Relaxed structures from a DFT study of the gas-phase oxidative addition PtCl2(CO)2 + HI → PtHCl2I(CO)2

They can include metastable forms and fragments. Learned potentials proposed many of the starting structures.

A free molecule (2 C, 2 Cl, 1 H, 1 I, 2 O and 1 Pt atoms, singlet), relaxed in ωB97X-D3(BJ):
9
pbc="F F F"
Pt 0.218 0.035 -0.366
C -1.621 -0.545 -0.459
O -2.684 -0.9 -0.557
C 0.461 0.15 1.791
O 0.715 0.235 2.88
Cl 0.874 -2.215 -0.337
Cl 2.405 0.726 -0.486
H 0.241 0.016 -1.903
I -0.609 2.498 -0.562

A free molecule (2 C, 2 Cl, 1 H, 1 I, 2 O and 1 Pt atoms, singlet), relaxed in ωB97X-D3(BJ):
9
pbc="F F F"
Pt -0.092 0 -0.024
C -0.483 0.982 1.612
O -0.688 1.527 2.57
C 0.36 -0.985 -1.641
O 0.641 -1.571 -2.555
Cl -1.296 -1.841 0.776
Cl 1.962 -0.752 0.963
H -1.42 0.502 -0.671
I 1.017 2.138 -1.03
